Calculated properties

| Compound | Space group | System | Functional | Remark | Computed VBM–CBM gap [eV] | measured |
|---|---|---|---|---|---|---|
| RbYCdN₂ (rubidium yttrium cadmium nitride) | #16 | -1.2% biaxial strain parallel to (100) | PBE0@PBE | - | 1.85 | - |
| Ge₃Si₃N₈ | #146 | +1.2% biaxial strain parallel to (101̄0) | HSE06@PBE | - | 4.04 | - |
| Mg₂ZnO₃ (magnesium zinc oxide) | #164 | -1.5% strain along [0001], no Poisson relaxation | PBEsol | - | 3.17 | - |
| Ba-Ag-La compound BaAg₄La | #216 | - | PBEsol | - | 0.00 | - |
| Sc₂S₃ (scandium sesquisulfide) | #12 | +1% strain along [010], no Poisson relaxation | r2SCAN | - | 1.40 | unstrained Sc2S3 (Fddd): band gap = 2.8 eV |
| Ir₄CdAlB₄ (iridium cadmium aluminum boride) | #12 | - | PBE | - | 0.00 | - |
| In₄Te₂SeS | #6 | - | PBE0 | - | 1.93 | - |
| Hf₂TiVO₈ (hafnium titanium vanadium oxide) | #3 | - | WC | - | 0.00 | - |
| MnTi₂S₂Se₂ | #12 | - | r²SCAN+rVV10 | - | 0.00 | - |
| zinc-blende boron phosphide | - | +1.6% biaxial strain parallel to (001) | GW (G0W0 from PBE) | - | 1.69 | unstrained BP (F-43m): band gap = 2.1 eV (indirect) |
| Cs₂PbSnCl₆ (cesium lead tin chloride) | #83 | - | PBE0@PBE | - | 2.77 | - |
| Co₂HfWO₈ (cobalt hafnium tungsten oxide) | #38 | - | PBE | not the ground state | 0.22 | - |
| SnPtS₂Se₂ | #10 | - | HSE06 | - | 0.82 | - |
| CsHgAs₃O₆ | #146 | - | r2SCAN | - | 1.90 | - |
| MoIrGe2 | P21 | - | PBEsol | - | 0.00 | - |
| Ti₃HfCN₃ | #160 | +1.5% biaxial strain parallel to (0001) | r2SCAN | - | 0.00 | - |